crystal & space group & system & method & specific surface energy [J/m2] \\
\hline
Ge$_{2}$NbOF$_{7}$ & Pc & (10$\bar{1}$) facet & r²SCAN+rVV10 & 0.3 \\
Sr$_{6}$WO$_{6}$F$_{6}$ & R$\bar{3}$ & (10$\bar{1}$1) facet & r²SCAN+rVV10 & 0.9 \\
Cs$_{5}$B$_{2}$C$_{4}$ & C222$_{1}$ & (010) facet & r²SCAN+rVV10 & 0.1 \\
Co$_{2}$ZnGa$_{4}$Ge & P$\bar{1}$ & (1$\bar{1}$1) facet, non-spin-polarized & r²SCAN+rVV10 & 1.3 \\